- 1T-hafnium disulfide, Sn_Hf: r²SCAN+rVV10 distance from the Sn atom to its nearest neighbour, S (charge 0) 2.56 Å, displacement of the Sn atom from the lattice site (charge 0) 0.01 Å, distance from the Sn atom to its nearest neighbour, S (charge -1) 2.59 Å, displacement of the Sn atom from the lattice site (charge -1) 0.00 Å, distance from the Sn atom to its nearest neighbour, S (charge -2) 2.61 Å, displacement of the Sn atom from the lattice site (charge -2) 0.03 Å